rock-salt potassium iodide(001) surface, 17.5 Å thin film by SCAN → ionization energy 5.96 eV; vs observed: KI (Fm-3m): ionisation energy 7.19 eV (photoelectric threshold)
WSTe, ultrathin sheet by PBE (remark: doubtful) → ionization energy 5.67 eV
ordered MgBr$_{1.5}$Cl$_{0.5}$, ultrathin sheet by rSCAN → ionization energy 7.10 eV
M'-YTaO4 [P2/c], (010) surface, 5.4 Å film by PBE → ionization energy 7.45 eV
α-mercuric iodide, ultrathin sheet, 3-layer slab by HSE06 → ionization energy 6.55 eV
zinc-blende Si$_{0.5}$Ge$_{0.5}$(110) surface [F-43m, No. 216], H-passivated thin film, t = 17.8 Å by PBE → ionization energy 4.46 eV
ordered InP$_{0.5}$As$_{0.5}$(11-20) surface [P3m1, No. 156], 8.6 Å thin film by HSE03 → ionization energy 5.53 eV
GeAsSe, sheet by PBE → ionization energy 5.65 eV
RbBSe$_{3}$(010) surface [P2$_{1}$/c, No. 14], 6.1 Å thin film by revPBE+D3(BJ) → ionization energy 3.65 eV
ordered Zn$_{0.5}$Hg$_{0.5}$Se$_{0.5}$Te$_{0.5}$(11-20) surface [R3m, No. 160], 8.6 Å thin film by HSE06 → ionization energy 5.74 eV
antifluorite rubidium selenide(111) surface [Fm-3m, No. 225], 9.2 Å thin film by HSE06@PBE → ionization energy 3.71 eV
ordered In$_{0.4}$Ga$_{0.2}$Al$_{0.4}$As(11-20) surface [R3m, No. 160], 6.2 Å thin film by PBEsol → ionization energy 5.15 eV
ZrSnSe4, neutral Sn vacancy in a sheet, 36-atom cell by PW91 → ionization energy 6.08 eV
Ga$_{3}$AsSb$_{2}$(100) surface [I-4m2, No. 119], 4.2 Å thin film by r²SCAN → ionization energy 5.01 eV
ordered In$_{0.5}$Ga$_{0.5}$As$_{0.5}$Sb$_{0.5}$(11-20) surface [P3m1, No. 156], 10.7 Å thin film by B3LYP → ionization energy 5.25 eV
Mo$_{3}$SeS$_{5}$, ultrathin sheet by r2SCAN+rVV10 (remark: doubtful) → ionization energy 6.19 eV
ordered SrHf$_{0.5}$Ti$_{0.5}$O$_{3}$(100) surface [I4/m, No. 87], 8.5 Å thin film by PBE → ionization energy 6.01 eV
ordered Cd$_{0.5}$Hg$_{0.5}$S$_{0.5}$Te$_{0.5}$(11-20) surface [R3m, No. 160], 4.4 Å thin film by LDA → ionization energy 5.51 eV
HCdOCl(11-20) surface [P6$_{3}$mc, No. 186], 9.1 Å thin film by PBE → ionization energy 6.97 eV
hexagonal yttria(11-20) surface [P-3m1, No. 164], 3.6 Å thin film by RPBE → ionization energy 4.31 eV
ordered In$_{0.5}$Ga$_{0.5}$Sb(11-20) surface [P3m1, No. 156], 6.7 Å thin film by PBEsol → ionization energy 4.92 eV
CaCN2 [R-3m], (11-20) surface, 9.3 Å film by PBE → ionization energy 4.35 eV
LiAlS2 [P3m1], (11-20) surface, 5.6 Å film by PBEsol → ionization energy 6.33 eV
ferroelectric orthorhombic hafnia(100) surface, 7.8 Å thin film by PBE → ionization energy 7.04 eV